First-principles data

formula; case; method; remark; result
amorphous InGaZnO_x (In/Ga/Zn molar ratio 3/1/1); "O atom (bonded to 2 In and 1 Ga; 2.93 Å from the defect) at an O vacancy (charge +2; the missing O was bonded to 2 In and 1 Zn; nearest metals In at 2.6 Å, In at 2.6 Å, Zn at 2.9 Å, Ga at 3.1 Å and In at 3.5 Å)"; DFT (r2SCAN); "not checked against measurements; a learned potential made the glass; includes a lasting rearrangement of the glass; without the cell's charged background, about 0.2 eV higher per unit of positive charge; with the core hole its sign may differ"; "O 1s binding energy shift without final-state effects, relative to the O average in the defect-free film 0.27 eV; initial-state ΔBE(O 1s) vs. the same atom without the defect -0.01 eV"
α-cristobalite SiO2(101) surface with a single-silanol density of 4.9 nm⁻²; "reaction O-Hf(NEt2)3* → O-HfH(NEt2)2* + EtN=CHMe (β-hydride elimination; following O-H* + Hf(NEt2)4 → O-Hf(NEt2)3* + HNEt2; the grafted Hf is bonded to one O and one OH of the surface), surface cell area 1.63 nm²"; rev-vdW-DF2//r2SCAN+rVV10; "not checked against measurements; other bonds change too"; pre-desorption reaction energy (to adsorbed products) 1.64 eV
surface reaction SiI2CH3(a) → SiICH3(a) + I(a) on the Si termination of hexagonal MoSi2(10-11); -; RPBE//rev-vdW-DF2; "not checked against measurements; the surface itself rearranges"; reaction energy with each species adsorbed separately -0.74 eV
Pd on Pt(111) in pseudomorphic registry; -; RPBE; "the same calculation in r2SCAN+rVV10 missed its lab check on wetting; this method wrongly makes the bulk metal magnetic"; "differential formation energy per atom of monolayer 1, unstrained bulk metal reference (wetting if negative) -0.08 eV; layer 2 addition energy per atom, relative to the equilibrium bulk metal -0.03 eV; layer 3 addition energy per atom, relative to the equilibrium bulk metal 0.01 eV; areal energy cost of depositing the first monolayer from the bulk metal (negative if favorable) -0.19 J m-2"